Calculated properties

Formula; Space group; Case; Functional; Remark; Result
amorphous multicomponent oxide with In, Ga and Zn cations in a mole ratio of 5:1:3; -; In atom (bonded to 5 O at 2.04 to 2.29 Å), defect-free, quenched sample 5; r2SCAN with semicore states; "such values missed their lab check, which had only other elements; a learned potential made the glass"; quadrupole coupling C_Q of ¹¹⁵In -264 MHz
a free-standing (001) film of 6 cation layers cut from polar orthorhombic (Pca21) ZrO2; -; polar axis c, 1×2 cell, with 2 × (OH⁻ added on the positive face and H⁺ added on the negative face), doped with 2 N for O and 1 O vacancy per 53 Å² cell, dopants in the outermost cation layer at the polarization's negative face; r2SCAN+rVV10; not checked against measurements; "mean change on doping in the bond vectors of cation layer 1 (counted from the polarization's positive face) 0.01 Å; mean change on doping in the bond vectors of cation layer 2 (counted from the polarization's positive face) 0.01 Å; mean change on doping in the bond vectors of cation layer 3 (counted from the polarization's positive face) 0.02 Å; mean change on doping in the bond vectors of cation layer 4 (counted from the polarization's positive face) 0.07 Å; mean change on doping in the bond vectors of cation layer 5 (counted from the polarization's positive face) 0.28 Å; mean change on doping in the bond vectors of cation layer 6 (counted from the polarization's positive face) 0.41 Å"
cubic In2O3 (space group Ia-3) in which Pb replaces 1.56% of the In atoms (4.8×10²⁰ cm⁻³); -; periodic array of neutral dopants, site beside 6 O, at the undoped r2SCAN lattice, site symmetry 2, no spin-orbit coupling; DFT (r2SCAN); "not checked against measurements; another form is close in energy, and other methods may prefer it"; "spectral weight kept by the unfolded band (at the Fermi surface) 61 %; share of the band on Pb (at the Fermi surface) 17 %; share of the band on the replaced atom before doping (at the Fermi surface) 0.9 %"
SiO2(101) surface (α-cristobalite) bearing 4.9 OH/nm² as single silanols; -; "reaction O-Mn(C5H5)* + N2H4 → O-Mn(NHNH2)* + CpH (co-reactant's ligand exchange; following O-H* + MnCp2 → O-Mn(C5H5)* + CpH; the grafted Mn is bonded to one O and one OH of the surface), 1.63 nm² cell"; transition-state theory on HSE06-D3(BJ)//r2SCAN+rVV10; "r2SCAN+rVV10 missed its lab check on barriers; the products lie above the transition state; the reference surface isn't in its lowest form"; "log10 of the rate of crossing the barrier in s⁻¹ (from the gas at 1 Torr, per free site, 200 °C) 0.6; log10 of the rate of crossing the barrier in s⁻¹ (from the gas at 1 Torr, per free site, 300 °C) 0.7; log10 of the rate of crossing the barrier in s⁻¹ (from the gas at 1 Torr, per free site, 400 °C) 0.7; log10 of the rate constant of crossing the barrier in s⁻¹ (from the adsorbed state, 100 °C) -0.6; log10 of the rate constant of crossing the barrier in s⁻¹ (from the adsorbed state, 200 °C) 2.1; log10 of the rate constant of crossing the barrier in s⁻¹ (from the adsorbed state, 300 °C) 3.9"
wurtzite AlN; -; defect pair of a native nitrogen interstitial and a zirconium dopant on an aluminum site, charge -2; DFT (r2SCAN); -; "Bader charge of N (one atom 3.0 Å from the defect's centre) -2.35 e; Bader charge of Al (one atom 3.0 Å from the defect's centre) 2.42 e; Bader charge of Al (one atom 3.3 Å from the defect's centre) 2.40 e; Bader charge of N (mean over 2 atoms 3.4 Å from the defect's centre) -2.39 e; Bader charge of Al (one atom 3.5 Å from the defect's centre) 2.39 e; Bader charge of Al (one atom 4.7 Å from the defect's centre) 2.39 e"
β-Ga2O3; C2/m; defect pair of a zinc dopant on a gallium site and a germanium dopant on a gallium site, charge 0, on the Ga site with 4 O at 1.84 to 1.87 Å, atom: O with 1 Ge at 1.74 Å, 1 Ga at 1.94 Å and 1 Zn at 1.97 Å, 1.7 Å from the defect; r2SCAN ΔSCF; such values missed their lab check; "core-level O 1s binding-energy shift (relative to the same site in the perfect crystal) 0.17 eV; core-level O 1s binding-energy shift (relative to the mean over O's sites in the perfect crystal) 0.29 eV; initial-state part of the O 1s shift (relative to the same site in the perfect crystal) 0.17 eV; final-state (screening) part of the O 1s shift (relative to the same site in the perfect crystal) 0.00 eV"
bare Rh(111); -; ordered monolayer of the sulfonic acid C6H6O3S (R-SO3H → RSO3* + ½ H2, R = phenyl), 4.02 molecules per nm², 2 per cell; rev-vdW-DF2; this kind of calculation missed its lab check; monolayer thickness (from the uncoated surface's top atom to the molecules', not counting H) 7.2 Å
diffusion of the pair of substitutional Al and a vacancy on Si sites in bulk tetragonal WSi2; -; -; RPBE; the same calculation in r2SCAN missed its lab check; migration barrier 0.61 eV
Ru; P63/mmc; Cl-H pair (Cl off-centre on a vacant Ru site and interstitial H), 96-site supercell, 2.37 Å apart, sharing no host neighbours, Cl beside 3 Ru, H beside 5 Ru; PBEsol on rescaled r2SCAN geometries; "not checked against measurements; may include binding to the vacancy beside Cl"; binding energy (positive if they attract) 0.303 eV
aqueous reaction Zn(OH)(H2O)2-OIn(OH)2(H2O) + H3PO4 (Zn-O scission, cluster model of In, Ga, Zn or Sn oxide, e.g. IGZO, ITO); -; 3 further explicit waters, etchant at 1 mol/L, a path on which the metal first binds the new group; B3LYP-D4/C-PCM; "this method missed its lab check; a lower path may exist; the metal has fewer neighbors than in many solids, so may react far more easily than its film; the metal may hold too few waters; ωB97M-V's barriers on metals are below measured ones; forms with a further bridge, which can be much lower, were left out"; Gibbs energy rise at 25 °C (between the two points that set ωB97M-V's barrier) 41.5 kJ/mol
reaction PtCl2(CO)2* → PtCl(CO)2* + Cl* on Si-terminated PtSi(011) (axes b < a < c) precovered with 17.7 Pt per nm²; -; 1.58 nm² cell; RPBE//rev-vdW-DF2; "the surface itself rearranges; an adsorbed state may be short-lived"; activation barrier from the adsorbed reactant 0.17 eV
rutile TiO2; P42/mnm; F on O's site next to Mg on Ti's site, charge 0, spin 1/2, about C1 symmetry, nucleus: F with 1 Mg at 2.01 Å and 2 Ti at 2.09 to 2.11 Å, part of the defect, 2.6 Å from the atom with the most spin; PBEsol on HSE06 geometries; "this charge is never the stable one; in a test radical the isotropic part was over 25% off the all-electron value"; "isotropic ¹⁹F hyperfine coupling a -7.35 MHz; axial ¹⁹F hyperfine coupling b (A∥ = a + 2b) -2.17 MHz"